Calculations on a (100) film of BaRuIrAs2 (about 8 Å thick, with Co for the outermost Ru) with DFT-r2SCAN yield a net magnetic moment of 0.1 μB per atom.
Calculations on monoclinic Ge2Sb4STe7 (Pm) with DFT-r2SCAN yield a computed widest gap near the Fermi level of 0.321 eV and a computed gap between filled and empty levels of 0.321 eV.
Calculations on PuFe3B2 (P6/mmm) with DFT-PBEsol (remark: doubtful) yield a lattice constant a of 5.101 Å and a lattice constant c of 2.781 Å.
Calculations on orthorhombic TaNb2W4Mo (Pmmm) with DFT-r2SCAN yield a lattice constant a of 4.527 Å, a lattice constant b of 4.545 Å and a lattice constant c of 6.421 Å.
Calculations on As replacing Co in trigonal Co2AlSi2 (P-3m1) (5.56% As-doped) with MS-PBEl yield a density of states within about 0.4 eV of the Fermi level of 0.244 states/eV per atom.
Calculations on I replacing Se in rhombohedral NaYSSe (R3m) (site fraction 1/7) with DFT-r2SCAN yield a lattice constant a of 4.056 Å, a lattice constant c of 20.50 Å, a mean distance from the doped site to its 6 nearest neighbours of 3.130 Å and a change in volume per atom of 1.014 %.
Calculations on a (10-10)-oriented film of Sr2Cu3Al6 (thickness ≈ 13 Å, indices referred to the ordered cell, Au substituted for the outermost Cu) with DFT-r2SCAN yield a work function of 3.3 eV.
Calculations on the (110) surface of Ni5Ge (Cmme) (8.1 Å film) with DFT-HSE06 (remark: doubtful: it includes the strain energy of another functional's geometry) yield a surface energy of 1.3 J/m².